MgInAlSe4 (magnesium indium aluminum selenide) in I-4, evaluated at temperature T = 300 K by r2SCAN+rVV10 -> phonon frequency below which 50% of the heat is carried for a grain size of 100 nm 42 1/cm, phonon frequency below which 90% of the heat is carried for a grain size of 100 nm 92 1/cm
KTb2CuS4 (potassium terbium copper sulfide) in Cmcm, evaluated at temperature T = 300 K by r2SCAN meta-GGA -> single-grain lattice thermal conductivity κl (a axis, 100 nm grain) 3.4 W/(m·K), b-axis κph within one 100 nm crystallite 1.2 W/(m·K), κL along c in a single 100 nm grain 1.6 W/(m·K)
BaMg2Ge2 (barium magnesium germanide) in I4/mmm, holes by HSE06 + spin-orbit coupling -> max. power factor/τ (T = 300 K) 1.2 ×10¹⁰ W/(m K² s), max. power factor/τ (T = 600 K) 5.4 ×10¹⁰ W/(m K² s), max. power factor/τ (T = 900 K) 9.0 ×10¹⁰ W/(m K² s)
strontium oxyorthosilicate in P4/ncc by r2SCAN meta-GGA -> specific heat capacity at room temperature 0.477 J g⁻¹ K⁻¹
hexalithium disilicate in P-42_1m by r2SCAN meta-GGA -> dω_max/dP 6.5 cm-1/GPa, mode Grüneisen parameter γ of the highest optical phonon 0.52, lowest Grüneisen parameter among modes from 50 cm-1 upward 0.31, B 86 GPa
Na2Te2O7 in Imma by r2SCAN meta-GGA -> high-frequency dielectric constant ε∞ 3.52, ionic dielectric constant 8.31, refractive index 1.88, refractive index anisotropy (Δn) 0.075, R (below Eg) 0.093, electronic part of the polarisability (αel) 14.9 Å³ per formula unit
Mg2ZnTeO6 in R3 by r2SCAN meta-GGA -> cV(298 K) 0.543 J g⁻¹ K⁻¹
lithium zinc orthogermanate in Pmn2_1 by r2SCAN meta-GGA -> single-crystal elastic constant C11 211 GPa, single-crystal elastic constant C12 68.6 GPa, single-crystal elastic constant C13 59.9 GPa, single-crystal elastic constant C22 142 GPa, single-crystal elastic constant C23 51.9 GPa, single-crystal elastic constant C33 163 GPa